Calculated properties

| crystal | symmetry | method | result | measured |
|---|---|---|---|---|
| HfZrNi6 | Fm-3m | DFT (PBEsol) | net spin moment 0.0 μ_B/atom | - |
| La2S3 (lanthanum sulfide) | I-42d, no. 122 | DFT (r2SCAN) | enthalpy of formation -2.5 eV per atom | La2S3 (phase not stated): formation enthalpy = -1284 kJ/mol (298 K) |